DFT results

[DFT-r2SCAN] Cu4P (space group I-42m): reflectance (450 nm) = 54 %, reflectance (550 nm) = 56 %, reflectance (633 nm) = 51 %, reflectance (650 nm) = 50 %
[DFT-r2SCAN] Cu11LaNi (space group C2/m, monoclinic): reflectance (450 nm) = 53 %, reflectance (550 nm) = 63 %, reflectance (633 nm) = 66 %, reflectance (650 nm) = 66 %
[DFT-r2SCAN] CoCuHf4 (space group P4/mmm, tetragonal): reflectance (450 nm) = 52 %, reflectance (550 nm) = 53 %, reflectance (633 nm) = 53 %, reflectance (650 nm) = 53 %
[DFT-r2SCAN] BaInRh (space group C2/m, monoclinic): reflectance (450 nm) = 47 %, reflectance (550 nm) = 51 %, reflectance (633 nm) = 56 %, reflectance (650 nm) = 55 %
[DFT-r2SCAN] WPt6Cu5 (space group Cmmm): reflectance (450 nm) = 62 %, reflectance (550 nm) = 64 %, reflectance (633 nm) = 66 %, reflectance (650 nm) = 65 %
[DFT-r2SCAN] Ge2LaY (space group Amm2, orthorhombic): reflectance (450 nm) = 47 %, reflectance (550 nm) = 46 %, reflectance (633 nm) = 43 %, reflectance (650 nm) = 43 %
[r2SCAN+rVV10] Br8CsTl2Zr (space group P2/m, monoclinic): reflectance (450 nm) = 16 %, reflectance (550 nm) = 12 %, reflectance (633 nm) = 10 %, reflectance (650 nm) = 10 %
[DFT-r2SCAN] Ba2BiIn3Pt4 (space group P-4m2, tetragonal): reflectance (450 nm) = 43 %, reflectance (550 nm) = 58 %, reflectance (633 nm) = 68 %, reflectance (650 nm) = 69 %
[DFT-r2SCAN] CuGaLaPd (space group R3m, rhombohedral): reflectance (450 nm) = 44 %, reflectance (550 nm) = 47 %, reflectance (633 nm) = 58 %, reflectance (650 nm) = 60 %
[DFT-r2SCAN] N2NiZr2 (space group I4/mmm, tetragonal): reflectance (450 nm) = 33 %, reflectance (550 nm) = 36 %, reflectance (633 nm) = 36 %, reflectance (650 nm) = 36 %
[DFT-r2SCAN] Al2Ca3 (space group C2/c, monoclinic): reflectance (450 nm) = 58 %, reflectance (550 nm) = 61 %, reflectance (633 nm) = 64 %, reflectance (650 nm) = 64 %
[DFT-r2SCAN] MoW3 (space group Immm, orthorhombic): reflectance (450 nm) = 52 %, reflectance (550 nm) = 57 %, reflectance (633 nm) = 55 %, reflectance (650 nm) = 55 %